Compound	Space group	Theory	Result	measured
SiGe	P-6m2	EV93	calculated E_g 0.70 eV	Si0.5Ge0.5 (alloy, amorphous): optical gap 1.45 eV (film, hydrogenated a-Si,Ge:H, about 50 at.% Ge, glow discharge, Tauc plot)
cubic MgRhSb	F-43m, no. 216	HSE06	mean atomic volume 19.7 Å3/atom	-
HgMg3S3Se	R3m	r²SCAN+D3(BJ)	harmonic mean of the directional hole effective masses 0.475 m_0	-
orthorhombic MgZn3F8	Immm, no. 71	PBEsol	enthalpy of formation -2.60 eV per atom	-